First-principles data

Cu2RhSc in P4/mmm, tetragonal, neutral Sc vacancy defect, 32-atom supercell, referenced to the pure elements by HSE06 hybrid DFT (remark: doubtful: it includes the strain energy of another functional's geometry) -> E_form 3.12 eV